Simulation summary

As7 Cr7 O48 Sn8 Ta1 Y1 (No. 35) by r2SCAN+U (remark: the magnetic order is undecided) → net magnetization 0.0 μB per atom
O6 Te1 Y2 (No. 136), temperature: 1600 by PET-MAD corrected by r2SCAN, by classical dynamics → average linear CTE (300–1600 K, MD with a DFT-corrected MLIP) 4.2 10⁻⁶/K
Cu2MgGeTe4 (I-42m) by r2SCAN+rVV10 → theoretical smallest valence-to-conduction band separation at the same k-point 0.41 eV
Cl3 Mg2 S2 (No. 2) by r²SCAN → hole polaron level depth (ε_pol − E_VBM) 1.87 eV, stabilisation energy of the self-trapped hole relative to the delocalised hole 1.09 eV
C2 Hf1 Ta2 Zn1 (No. 194) by r²SCAN → net magnetization 0.0 μB per atom
P7 Pd12 Sr2 (No. 147) by r²SCAN → compression modulus 133 GPa
Al1 As1 S1 (No. 55) by r2SCAN+rVV10 → net magnetization 0.0 μB per atom
Bi4 Li1 Re16 Ta14 Ti4 (No. 123) by r²SCAN → ρ 15.68 g/cc, cohesive energy Ec 7.15 eV atom⁻¹, DOS at the Fermi level 0.219 per eV per atom
Hf3NbN4 (I4/mmm) by PBEsol → theoretical energy band gap 0.0 eV
Pt3Ga2GeSi3 (Pcca), (111) surface by r²SCAN → γ_surf 1.0 J m-2
Al3 N1 Zr3 (No. 227) by r²SCAN → elongation of the Wulff shape 1, Wulff shape flatness 1, dominant facet family's share of the equilibrium crystal shape (ECS) area 29 %, area-averaged γ of the equilibrium crystal shape (ECS) 1.81 J m-2, E_form (5 nm NP) -0.713 eV atom⁻¹, Wulff shape sphericity Ψ 0.97
Mg4Ga2N (I41/amd) by r²SCAN → ρ 3.69 g/cc, decomposition energy ΔEd (compound minus competing phases) -2 meV per atom, cohesive energy Ec 2.91 eV atom⁻¹, DOS at the Fermi level 0.11 per eV per atom
Pd1 S2 (No. 2) by r2SCAN+rVV10 → compression modulus 46 GPa
Be2 Cd1 Te4 Zn1 (No. 4) by HSE06 → theoretical energy band gap 2.7 eV
Pt2 Ra4 Se1 (No. 166) by r2SCAN+rVV10 → ρ 7.89 g/cc, cohesive energy Ec 4.13 eV atom⁻¹, DOS at the Fermi level 0.244 per eV per atom
Pa3 Pt1 (No. 132) by r²SCAN → formation energy per atom -0.2 eV atom⁻¹